rhombohedral Ba2ZnB2O6 (space group R-3m, rhombohedral) by MACE-MPA-0+D3(BJ) (machine-learned potential) (remark: doubtful: the cell is unstable against strain in DFT) => elastic stiffness constant C11 97.97 GPa, elastic stiffness constant C12 234.1 GPa, elastic stiffness constant C13 43.34 GPa, elastic stiffness constant C33 105.4 GPa, elastic stiffness constant C44 -32.55 GPa
cubic MgCl2 (space group Fm-3m, cubic) by r²SCAN (remark: doubtful: the cell is unstable against strain in DFT) => elastic stiffness constant C11 150.6 GPa, elastic stiffness constant C12 5.39 GPa, elastic stiffness constant C44 -17.59 GPa
Hf2C (space group P-3m1) by PET-MAD-S 1.6 (machine-learned potential) => elastic stiffness constant C11 248.2 GPa, elastic stiffness constant C12 49.18 GPa, elastic stiffness constant C13 30.53 GPa, elastic stiffness constant C33 268.5 GPa, elastic stiffness constant C44 -54.66 GPa
cubic SiCl4 (space group I-43m, cubic) by vdW-DF-cx => elastic stiffness constant C11 2.76 GPa, elastic stiffness constant C12 3.84 GPa, elastic stiffness constant C44 4.07 GPa
rhombohedral CaCrH6 (space group R-3, rhombohedral) by HSE06 (remark: doubtful: the cell is unstable against strain in DFT) => elastic stiffness constant C11 81.92 GPa, elastic stiffness constant C12 16.31 GPa, elastic stiffness constant C13 26.16 GPa, elastic stiffness constant C33 48.89 GPa, elastic stiffness constant C44 -13.53 GPa
rhombohedral NaUF6 (space group R-3, rhombohedral) by GGA-PBEsol (remark: doubtful: the cell is unstable against strain in DFT) => elastic stiffness constant C11 22.22 GPa, elastic stiffness constant C12 33.77 GPa, elastic stiffness constant C13 4.23 GPa, elastic stiffness constant C33 16.19 GPa, elastic stiffness constant C44 2.13 GPa
rhombohedral Pd6Cd (space group R-3, rhombohedral) by GGA-PBEsol (remark: doubtful: the cell is unstable against strain in DFT) => elastic stiffness constant C11 280.0 GPa, elastic stiffness constant C12 154.0 GPa, elastic stiffness constant C13 103.2 GPa, elastic stiffness constant C33 308.7 GPa, elastic stiffness constant C44 17.65 GPa
tetragonal MoCo2Ni (space group I4/mmm, tetragonal) by EAM (force field) (remark: doubtful: it relaxed to a cell whose proportions differ from the given one's by over 8%) => elastic stiffness constant C11 112.8 GPa, elastic stiffness constant C12 195.0 GPa, elastic stiffness constant C13 137.2 GPa, elastic stiffness constant C33 195.1 GPa, elastic stiffness constant C44 85.17 GPa
rhombohedral Hf3Ti3Ir2 (space group R32, rhombohedral) by MACE-MPA-0 (machine-learned potential) (remark: doubtful: it relaxed to a cell whose proportions differ from the given one's by over 8%) => elastic stiffness constant C11 170.2 GPa, elastic stiffness constant C12 108.6 GPa, elastic stiffness constant C13 129.5 GPa, elastic stiffness constant C33 176.9 GPa, elastic stiffness constant C44 -2.29 GPa
bcc La by PBEsol+D3(BJ) (remark: doubtful: the cell is unstable against strain in DFT) => elastic stiffness constant C11 -20.61 GPa, elastic stiffness constant C12 55.19 GPa, elastic stiffness constant C44 1.45 GPa; vs measured: C44 10 GPa (bcc, bcc phase, stabilised by temperature)
BaPb3S4 (space group P4/mmm) by GGA-PBEsol (remark: doubtful: the cell is unstable against strain in DFT) => elastic stiffness constant C11 94.60 GPa, elastic stiffness constant C12 56.92 GPa, elastic stiffness constant C13 16.08 GPa, elastic stiffness constant C33 129.1 GPa, elastic stiffness constant C44 -15.53 GPa, shear modulus (VRH average) 20.70 GPa
tetragonal MgTaIr2 (space group P4/mmm, tetragonal) by HSE06 (remark: doubtful: the cell is unstable against strain in DFT) => elastic stiffness constant C11 123.2 GPa, elastic stiffness constant C12 403.2 GPa, elastic stiffness constant C13 111.0 GPa, elastic stiffness constant C33 308.0 GPa, elastic stiffness constant C44 91.28 GPa
Na2HgGeS4 (space group I-42m) by PET-OMAD-S+D3(BJ) (machine-learned potential) => elastic stiffness constant C11 46.85 GPa, elastic stiffness constant C12 42.67 GPa, elastic stiffness constant C13 35.33 GPa, elastic stiffness constant C33 69.21 GPa, elastic stiffness constant C44 -37.50 GPa
Na2PbSiSe4 (space group I-42m) by PET-MAD-S 1.6 (machine-learned potential) (remark: doubtful: the cell is unstable against strain in DFT) => elastic stiffness constant C11 39.74 GPa, elastic stiffness constant C12 29.29 GPa, elastic stiffness constant C13 23.72 GPa, elastic stiffness constant C33 26.69 GPa, elastic stiffness constant C44 5.66 GPa
tetragonal V2PdLi (space group P4/mmm, tetragonal) by GGA-PBEsol (remark: doubtful: the cell is unstable against strain in DFT) => elastic stiffness constant C11 120.5 GPa, elastic stiffness constant C12 196.2 GPa, elastic stiffness constant C13 111.7 GPa, elastic stiffness constant C33 212.3 GPa, elastic stiffness constant C44 70.66 GPa
Os2Co3Ge (space group P-3m1) by MACE-MPA-0 (machine-learned potential) => elastic stiffness constant C11 380.7 GPa, elastic stiffness constant C12 217.3 GPa, elastic stiffness constant C13 153.2 GPa, elastic stiffness constant C33 442.9 GPa, elastic stiffness constant C44 14.96 GPa
tetragonal CsAg2P (space group I4_1/amd, tetragonal) by MACE-MPA-0 (machine-learned potential) (remark: doubtful: it relaxed to a cell whose proportions differ from the given one's by over 8%) => elastic stiffness constant C11 33.99 GPa, elastic stiffness constant C12 37.25 GPa, elastic stiffness constant C13 21.13 GPa, elastic stiffness constant C33 33.92 GPa, elastic stiffness constant C44 -3.90 GPa
tetragonal Ir2Pd2SbAs (space group P4mm, tetragonal) by SevenNet-l3i5 (machine-learned potential) => elastic stiffness constant C11 190.8 GPa, elastic stiffness constant C12 123.7 GPa, elastic stiffness constant C13 124.9 GPa, elastic stiffness constant C33 241.9 GPa, elastic stiffness constant C44 -21.51 GPa
tetragonal W2AuAl (space group I4/mmm, tetragonal) by MACE-MPA-0 (machine-learned potential) => elastic stiffness constant C11 300.9 GPa, elastic stiffness constant C12 322.2 GPa, elastic stiffness constant C13 179.3 GPa, elastic stiffness constant C33 348.1 GPa, elastic stiffness constant C44 87.14 GPa
VCu (space group Pm-3m) by GGA-PBEsol (remark: doubtful: the cell is unstable against strain in DFT) => elastic stiffness constant C11 173.3 GPa, elastic stiffness constant C12 195.0 GPa, elastic stiffness constant C44 90.83 GPa
cubic Au3Sn (space group Fm-3m, cubic) by PET-OMat-S (machine-learned potential) => elastic stiffness constant C11 83.87 GPa, elastic stiffness constant C12 98.63 GPa, elastic stiffness constant C44 8.97 GPa
hexagonal MnAl2Pb (space group P6_3/mmc, hexagonal) by MACE-MPA-0 (machine-learned potential) => elastic stiffness constant C11 38.65 GPa, elastic stiffness constant C12 77.97 GPa, elastic stiffness constant C13 7.92 GPa, elastic stiffness constant C33 110.1 GPa, elastic stiffness constant C44 28.18 GPa
tetragonal BaCdBiH (space group P4/nmm, tetragonal) by GGA-PBEsol => elastic stiffness constant C11 79.93 GPa, elastic stiffness constant C12 21.03 GPa, elastic stiffness constant C13 25.57 GPa, elastic stiffness constant C33 38.61 GPa, Poisson's ratio (Voigt–Reuss–Hill average) 0.286, polycrystalline P-wave velocity 2.809 km s⁻¹
tetragonal MgIrLi2 (space group I4/mmm, tetragonal) by GGA-PBEsol => elastic stiffness constant C11 80.52 GPa, elastic stiffness constant C12 98.07 GPa, elastic stiffness constant C13 51.33 GPa, elastic stiffness constant C33 64.19 GPa, elastic stiffness constant C44 38.27 GPa